CuP4O11 (P-1) by r²SCAN → hole effective mass mh* at 3° from [010] 21 m_e
Au3Sn2Bi2 (C2/m) by r²SCAN+rVV10 → mean Bader atomic volume of gold 24.5 Å3, mean Bader atomic volume of tin 24.7 Å3, mean Bader atomic volume of bismuth 27.6 Å3
Hf4TlInC2 (P-6m2) by r²SCAN → abs. cross section per particle volume (small sphere in water, 400–700 nm) 15 μm²/μm³, abs. cross section per particle volume (small sphere in water, 700–1350 nm) 5.3 μm²/μm³
CaRh6Sn6 (Immm) by r²SCAN → abs. cross section per particle volume (small sphere in water, 400–700 nm) 16 μm²/μm³, abs. cross section per particle volume (small sphere in water, 700–1350 nm) 3.3 μm²/μm³
Ca2Pt2In (C2/c) by r²SCAN → EFG tensor eigenvalue Vzz for Ca 2.22 ×10²¹ V/m², EFG asymmetry parameter η at the Ca site 0.99, magnitude of the Ca quadrupole coupling constant 2.19 MHz, max. NQR freq. (Ca) 0.420 MHz, EFG tensor eigenvalue Vzz for In -8.60 ×10²¹ V/m², EFG asymmetry parameter η at the In site 0.05
NaMnInBr4 (P2_1/m) by r²SCAN+U+rVV10 → magnitude of the Mn quadrupole coupling constant 11.2 MHz, max. NQR freq. (Mn) 2.97 MHz, EFG tensor eigenvalue Vzz for In -2.96 ×10²¹ V/m², EFG asymmetry parameter η at the In site 0.66, magnitude of the In quadrupole coupling constant 55.2 MHz, max. NQR freq. (In) 8.86 MHz
Y5Pd4Zn (P4/mmm) by r²SCAN → bulk modulus K 88 GPa
SrRh3Ge2 (Imma) by r²SCAN → shortest Rh–Ge distance 2.46 Å, shortest Sr–Rh distance 3.27 Å
Sc3C2F (Immm) by r²SCAN → interband part of Im ε(ω) at a photon energy of 0.5 eV 11, interband part of Im ε(ω) at a photon energy of 0.75 eV 9.7, interband part of Im ε(ω) at a photon energy of 1 eV 9.6, interband part of Im ε(ω) at a photon energy of 1.25 eV 9.2, interband part of Im ε(ω) at a photon energy of 1.5 eV 8.6, interband part of Im ε(ω) at a photon energy of 2 eV 8.4
Ni2FePdO6 (R3) by r²SCAN+U → average QTAIM charge of Ni 1.41 e, average QTAIM charge of Fe 1.91 e, average QTAIM charge of Pd 1.49 e, average QTAIM charge of O -1.03 e
Rb4InGe3Br12 (Im-3m) by r²SCAN+rVV10 → average QTAIM charge of Rb 0.89 e, average QTAIM charge of In 1.15 e, average QTAIM charge of Ge 0.98 e, average QTAIM charge of Br -0.64 e
Tl3UNp2Te6 (C2/m) by r²SCAN+rVV10 → me* along a 0.30 m_e, effective electron mass in the b direction 0.46 m_e, electron effective mass perpendicular to the ab plane 3.3 m_e